Calculations on Cs2SrH4 (space group I4/mmm) with WC yield a volume of 25.1 Å³ per atom. With r²SCAN, we obtain for CdCs₂S₂ (space group Ibam, #72) (-1.6% (010) biaxial strain) a volume of 34.6 Å³ per atom.